Computed values

| compound | space group | system | method | remark | result |
|---|---|---|---|---|---|
| α-Mg2GeO4 | - | Ge_Mg center, 4c site (0.22, 0.25, 0.49) | r2SCAN with HSE06 band edges | further charges may be stable | ZPL (h⁺ capture at q = 0) 3.47 eV; lattice relaxation energy for hole capture by the 0 charge state 1.33 eV; average phonon energy for hole capture in charge state 0 62 meV; lower limit of the Huang-Rhys parameter for hole capture at q = 0 21.4; classical barrier for nonradiative hole capture in charge state 0 0.86 eV; vertical emission energy for radiative hole capture by the 0 state 2.14 eV |
| SnIrS(001) slab | P21/c | S-terminated, with Sn beneath, from the bulk band edges | HSE06 | - | ionization energy 4.83 eV |
| ZnAlPSe | R3m | V_Zn center, under the most favorable growth conditions for the defect | r2SCAN with HSE06 band edges | further charges may be stable | E_form at the VBM (q = -1) 2.85 eV; E_form at the VBM (q = -2) 4.35 eV |
| Ag2HgGeS4 | Pc | Fe_Ge center | r2SCAN with HSE06 band edges | further charges may be stable | number of unpaired spins in charge state -1 5 |
| Y8C3N(0001) slab | R-3m | terminated by 4 Y, with C3N beneath | r2SCAN+rVV10 | - | surface energy per unit area 0.96 J m⁻² |
| Sc3CuO | Cmcm | (130) surface, ending in Cu over Sc | r2SCAN | - | direction-averaged surface stress (tensile positive) 1.4 N/m |
| 4H-SiC | P63mc | S_C–V_C | HSE06 | - | pair binding energy (> 0 is attractive) for S_C^+2 + V_C^+1 -> (S_C–V_C)^+3 -0.22 eV; pair binding energy (> 0 is attractive) for S_C^+2 + V_C^0 -> (S_C–V_C)^+2 0.97 eV; pair binding energy (> 0 is attractive) for S_C^+1 + V_C^0 -> (S_C–V_C)^+1 2.04 eV; pair binding energy (> 0 is attractive) for S_C^+1 + V_C^-1 -> (S_C–V_C)^0 3.08 eV |
| α-Al2O3 | R-3c | Si on Al's site next to a vacancy of O | HSE06 | Si_Al–v_O can rearrange into a lower defect | net spin moment at charge +3 0 μ_B; net spin moment at charge +2 1 μ_B; net spin moment at charge +1 0 μ_B; net spin moment at charge -1 0 μ_B; net spin moment at charge -2 1 μ_B |
| C8H12Li2N2O13(010) slab | P21/m | terminated by HO2 (out of C2HO2), with 2 H, 2 C (out of C2HO2), O, O, O, 2 C, 3 H, Li2O3N2, 3 H, 2 C, O, O, O and C2HO2 beneath, from the bulk band edges | HSE06 | - | ionization energy 9.29 eV |
| chalcopyrite CuInSe2(110) slab | I-42d | Se-terminated, with CuIn beneath | r2SCAN | - | displacement of surface selenium atoms away from the middle of the slab -0.03 Å |
| Fe2MnGa(111) slab | P4/mmm | Fe2MnGa-terminated, with Fe2MnGa beneath | r2SCAN | - | workfunction 4.55 eV |
| MoO3-II | - | Li_i center | r2SCAN+rVV10 with HSE06 band edges | further charges may be stable | E(+1/0) - E_VBM 2.69 eV; E_CBM - E(+1/0) 0.59 eV |